{"compound": "initially clean SrO-terminated tetragonal SrTiO3(001) slab with 14.9 HF per square nanometre adsorbed", "system": "1.21 nm² surface cell", "method": "r2SCAN+rVV10", "remark": "a rebuilt layer, which a real surface needn't reach; from a provisional projection", "mean ICOHP of the intact back bonds to O before the modification (lifted surface Sr bonded to 6 F of the added atoms) [eV]": -0.68, "mean ICOHP of the intact back bonds to O after the modification (lifted surface Sr bonded to 6 F of the added atoms) [eV]": -0.55}
{"compound": "initially bare (110)-oriented rutile GeO2 after a surface uptake of 0.9 × 10¹⁴ HF/cm²", "system": "1.07 nm² surface cell", "method": "r2SCAN+rVV10", "remark": "from a provisional projection; sensitive to the slab's thickness", "mean ICOHP of the intact back bonds to O before the modification (surface Ge bonded to 1 F of the added atoms) [eV]": -6.25, "mean ICOHP of the intact back bonds to O after the modification (surface Ge bonded to 1 F of the added atoms) [eV]": -5.41}
{"compound": "initially clean α-MoO3(010) slab in which 3.1 oxygen atoms per nm² have each been exchanged for 2 Cl", "system": "1.29 nm² surface cell", "method": "r2SCAN+rVV10", "remark": "a rebuilt layer, which a real surface needn't reach; from a provisional projection; the slab may be too thin", "mean ICOHP of the intact back bonds to O before the modification (surface Mo bonded to 1 Cl of the added atoms) [eV]": -5.62, "mean ICOHP of the intact back bonds to O after the modification (surface Mo bonded to 1 Cl of the added atoms) [eV]": -6.60}